Sr6GeO8 (Fm-3m, cubic)
functional: DFT (r2SCAN)
hole effective mass (harmonic mean over directions): 1.333 m0
highest Gamma-point phonon wavenumber of the calculated cell: 494.5 cm-1

ordered PbSnSeS0.5Te0.5 (Cm, monoclinic), biaxial ε∥ = +3%, (001) plane
functional: DFT (r2SCAN)
calculated E_gap: 0.43 eV

BaSrAgGe (R3m)
functional: hybrid DFT (HSE06)
calculated E_gap: 0.00 eV

MgYAuGa (F-43m, cubic), +2% uniaxial deformation along [110], cell otherwise fixed
functional: hybrid DFT (HSE06)
remark: doubtful
electronic DOS in a window of about ±0.2 eV centered on the Fermi energy: 0.309 states/eV per atom

ordered InP0.25As0.25Sb0.5 (Pmm2, orthorhombic), pressurized to 3 GPa
functional: DFT (PBEsol)
lowest optical phonon frequency at Γ (imaginary shown as negative): 24.79 cm-1

Hf2ZrSnS8 (C2/m, monoclinic)
functional: rVV10
Voigt–Reuss–Hill shear modulus: 20.96 GPa
polycrystalline Young's modulus (Hill): 53.07 GPa
highest Gamma-point phonon wavenumber of the calculated cell: 319.9 cm-1
Poisson's ratio (Voigt–Reuss–Hill average): 0.266

La3YSe6 (P3m1, trigonal)
functional: DFT (LDA)
calculated direct band gap: 1.464 eV

Ba2Ir2CoRhB4 (C222, orthorhombic)
functional: BEEF-vdW
E_form: -0.42 eV atom⁻¹

ordered HgSn0.5Si0.5P2 (I-4, tetragonal)
functional: r2SCAN+SOC
V/N: 23.1 Å³ per atom

ScGe2TaO6 (Amm2)
functional: DFT (PBEsol)
vt (polycrystal): 2.465 km s⁻¹
θD^el: 349.2 K

CaGa2S2Te2 (C2)
functional: r2SCAN+D3(BJ)-ATM
hole effective mass (harmonic mean over directions): 0.505 m0

PtPdCu6 (P4/mmm, tetragonal)
functional: hybrid DFT (HSE06)
calculated E_gap: 0.00 eV